First-principles data

Task: estimate the r2SCAN+U result for F₆TlVZn (Imma).
Answer: nearest neighbours (V–F) 1.91 Å, nearest neighbours (Zn–F) 1.98 Å and nearest neighbours (Tl–F) 2.68 Å

Task: estimate the r²SCAN result for Pd₄Sc₂Sn₃ (P-3m1).
Answer: electrons per atom (filled shells, Sn 5p) 2.9 and band centre from the Fermi level (filled shells, Sn 5p) -3.58 eV

Q: What does r²SCAN give for AlC₂Mn₄Zn (P-6m2)?
A: The nearest neighbours (Mn–C) is 1.97 Å, the nearest neighbours (Mn–Al) is 2.68 Å and the nearest neighbours (Mn–Zn) is 2.69 Å.

Task: estimate the r²SCAN result for Al₄LaRh₂Sr (Amm2).
Answer: mean Bader basin volume (Sr) 19.1 Å³, mean Bader basin volume (La) 24.3 Å³, mean Bader basin volume (Rh) 33.7 Å³ and mean Bader basin volume (Al) 14.6 Å³